Simulation summary

According to transition-state theory on ωB97M-V//r2SCAN+rVV10, the reaction O-SiMe2(NMe2)* + H2O → O-SiMe2(OH)* + HNMe2 (co-reactant's ligand exchange; following O-H* + SiMe2(NMe2)2 → O-SiMe2(NMe2)* + HNMe2; the grafted Si is bonded to one O of the surface) on hydroxylated alpha-Al$_2$O$_3$ (0001) surface with 15.3 bridging OH groups per square nanometre (in-plane supercell area 1.37 nm²) (remark: r2SCAN+rVV10 missed its lab check on barriers) has a log10 of the rate of crossing the barrier in s⁻¹ (from the gas at 1 Torr, per free site, 100 °C) of -13.4, a log10 of the rate of crossing the barrier in s⁻¹ (from the gas at 1 Torr, per free site, 200 °C) of -10.3, a log10 of the rate of crossing the barrier in s⁻¹ (from the gas at 1 Torr, per free site, 300 °C) of -8.2, a log10 of the rate of crossing the barrier in s⁻¹ (from the gas at 1 Torr, per free site, 400 °C) of -6.8, a log10 of the rate constant of crossing the barrier in s⁻¹ (from the adsorbed state, 100 °C) of -10.6 and a log10 of the rate constant of crossing the barrier in s⁻¹ (from the adsorbed state, 200 °C) of -6.0.
At the scalar-relativistic MP2 level, an isolated neutral S–Au atom pair (zero of energy at infinitely separated atoms, lowest electronic state obtained) (remark: not checked against measurements) shows an interaction energy (1 Å apart) of 133.2 eV, an interaction energy (1.1 Å apart) of 81.97 eV, an interaction energy (1.2 Å apart) of 50.57 eV, an interaction energy (1.3 Å apart) of 30.79 eV, an interaction energy (1.4 Å apart) of 18.10 eV and an interaction energy (1.5 Å apart) of 9.911 eV.
At the detailed balance with unit sticking on optB88-vdW//rev-vdW-DF2 level, SiF$_2$I$_2$(ads) on IrSi(011) (b < a < c setting) with outermost Si layer (remark: the same calculation in rev-vdW-DF2 missed its lab check on binding energies) shows a log10 of the desorption rate constant in s⁻¹ (200 °C) of 9.8, a log10 of the desorption rate constant in s⁻¹ (300 °C) of 11.0 and a log10 of the desorption rate constant in s⁻¹ (400 °C) of 11.8.
According to TASK on r2SCAN+rVV10 geometries, a shorted capacitor of tetragonal (P4mm) PbTiO3 (001) between Pt(001) electrodes (17 cation planes thick, ending in TiO2, fcc Pt strained to fit the film, abrupt single-domain model, with Hf in place of all the outermost cations at its top interface, at the bottom electrode) (remark: the same calculation in r2SCAN+rVV10 missed its lab check; includes any change in the interface's bonding) has a change in the electron barrier on polarization switching (pointing away from the electrode minus toward it) of 0.67 eV.
According to RPBE-D3//r2SCAN+rVV10, SiMe3Cl adsorbed on bare β-Si3N4(0001) (coverage 0.67 per nm², intact) (remark: not checked against measurements; the surface is metastable, as it has a lower form; at best metastable, as a reacted form is lower in r2SCAN+rVV10) has an adsorption energy (negative if bound) of -1.03 eV.
According to PBEsol on r2SCAN+rVV10 geometries, RP-phase Sr$_2$TiO$_4$ co-doped with 1 La at the Sr site and 1 Sc at the Ti site per 4 f.u. (lowest arrangement found, stress-free, space group P1, the ideal Ruddlesden-Popper cell's axes a ≤ b) (remark: this method missed its lab check) has an optical permittivity along a of 4.94, an optical permittivity along b of 4.97 and an optical permittivity along c of 4.75.
At the r2SCAN+rVV10 level, wz-Zn$_{0.67}$Mg$_{0.33}$O alloyed with S at an anion fraction of 2.08% (cell and ions relaxed to zero stress, single Zn$_{32}$Mg$_{16}$O$_{47}$S SQS cell) shows a mean Born effective charge of S (perpendicular to c) of -1.43 e and a mean Born effective charge of S (along c) of -1.57 e.
According to RPBE on rescaled r2SCAN geometries, the W-O pair (W on Cu's site and interstitial O) in Cu (space group Fm-3m) (108-site supercell, 1.90 Å apart, sharing 4 host neighbours, O beside 5 Cu) (remark: not checked against measurements) has a binding energy (positive if they attract) of 0.726 eV.
At the binary-encounter-Bethe (BEB) theory on Hartree-Fock orbitals with an ωB97M-V threshold level, gaseous AlMe3(NMe3) (name: trimethyl(trimethylamine)aluminium) (remark: not checked against measurements) shows a total electron-impact ionization cross section at 70 eV of 22.8 Å², a total electron-impact ionization cross section at 100 eV of 22.0 Å², a total electron-impact ionization cross section at 200 eV of 17.2 Å², a total electron-impact ionization cross section at 500 eV of 9.96 Å² and a total electron-impact ionization cross section at 1000 eV of 6.00 Å².
According to r2SCAN + Landauer transport, N at the Σ5 (310)[001] symmetric tilt grain boundary in fcc Rh (interstitial, 1.09 solute atoms per nm²) (remark: this method missed its lab check on pure metals' clean boundaries; may not be converged) has a specific resistance added to the clean boundary's of 0.008 fΩ m², a specific resistance of 0.533 fΩ m², a mean electron reflection probability of 55.7 % and a Landauer conductance per area of 1.046 ×10¹⁵ S/m².
According to r2SCAN+rVV10, the reaction Ru(tmm)(CO)3 → Ru(tmm)(CO)2* + CO* (Ru(tmm)(CO)3 = tricarbonyl(trimethylenemethane)ruthenium) at a full inhibitor layer of CF3COOH (bound by CF3COOH → C2O2F3* + ½ H2; 5.6 per nm²) on bare TiN(100) (1.78 nm² cell) (remark: not checked against measurements; from a constrained structure, not a true saddle; its electronic state is in doubt) has an activation barrier (from the adsorbed state) of 5.68 eV.
According to RPBE//rev-vdW-DF2, the bond-breaking step that turns adsorbed SiHCH3 into adsorbed SiCH3 plus hydrogen adatom on Ni/Si-terminated NiSi(111) (remark: not checked against measurements) has a reaction energy (each species adsorbed separately) of -0.86 eV.